In3Ga2P2As3 (space group Cm), (010) surface, 4.1 Å film / r2SCAN+D3(BJ)-ATM / theoretical band gap: 1.94 eV
Ti2Ni (space group I4/mmm) / HSE06 / theoretical band gap: 0.00 eV
NbSn3S8 (space group P2/m), nanosheet, 2-layer-thick film / HSEsol / theoretical band gap: 0.00 eV
Sc2SbTe (11-20) surface (space group R-3m), t_film = 6.2 Å / HISS / theoretical band gap: 0.00 eV
RhPS (space group P213) / PBE0 / theoretical band gap: 2.93 eV
LiLa2NbO6 (010) surface (space group P21/c), t_film = 8.6 Å / HISS / theoretical band gap: 5.40 eV
HfAuAl (10-10) surface (space group P-62m), t_film = 17.5 Å / r2SCAN+D3(BJ)-ATM / theoretical band gap: 0.00 eV
Sc4Ni3PtSe14 (space group R-3m) / HSE06 / theoretical band gap: 0.00 eV
Ba2AuP, (110) film, about 8 Å thick (on the ordered crystal's own axes), with Bi for the outermost P / PBEsol / theoretical band gap: 0.00 eV
LaCu2F6 (space group C2/m), (010) surface, 6.1 Å film / HISS / theoretical band gap: 0.25 eV
InSbSe2 (11-20) surface (space group R-3m), t_film = 18.7 Å / HSE06 / theoretical band gap: 0.00 eV
Li3AsSSe3 (space group Cm) / CAM-B3LYP / theoretical band gap: 5.48 eV
MgIrZn, (110) film, about 9 Å thick, with Al for the outermost Mg / HISS+SOC / theoretical band gap: 0.00 eV
Mg3RhAg2, (101)-oriented film, thickness t ≈ 9 Å (ordered-cell indices), Au substitution at the outermost Ag sites / HSE12s+SOC / theoretical band gap: 0.00 eV
Ge5S6 (space group C2/m) / HSE06 / theoretical band gap: 0.00 eV
Mg3Zr4, (101)-oriented film, around 9 Å thick, {771} surface in the parent cubic setting / HSE06 / theoretical band gap: 0.00 eV
Ag4CuZn5 (space group P4/mmm), (101) surface, 11.5 Å film / HSE06 / theoretical band gap: 0.00 eV
Cs2Al2P2S (010) surface (space group C2/m), t_film = 9.9 Å / HSE06 / theoretical band gap: 2.31 eV
Zr2ZnIn (space group I4/mmm), (100) surface, 10.8 Å film / r2SCAN+SOC / theoretical band gap: 0.00 eV
Nb3Mo2Ru, (010)-oriented film, parent-cubic {110} orientation, thickness of about 14 Å, with replacement of the outermost ruthenium by silver / HSE06 / theoretical band gap: 0.00 eV
ordered PbS0.6Te0.4 (010) surface (space group R-3m), t_film = 8.7 Å / r2SCAN / theoretical band gap: 1.40 eV
Y2Pt6Si (space group C2/m) / HSE06 / theoretical band gap: 0.00 eV
PtNi3Al4 (space group I4/mmm), (100) surface, 8.2 Å film / HSE06 / theoretical band gap: 0.00 eV
ZrMo2O8 (space group C2/c) / HSE06 / theoretical band gap: 4.40 eV